Simulation summary

At the DD-PBE0 on HSE06 geometries level, interstitial Os in diamond cubic Si (space group Fd-3m) (charge +1, spin 1/2, about D2d symmetry, nucleus: Si with 4 Si at 2.35 to 2.36 Å, 4.53 Å from the atom with the most spin, mean of 4 alike) (remark: sensitive to the k-mesh) shows an integrated spin magnetization in the atom's Voronoi volume of 0.017 electrons.